r2SCAN predicts that NaCuHfSe3 [Pnma] has a net magnetization of 0.00 Bohr magnetons per atom.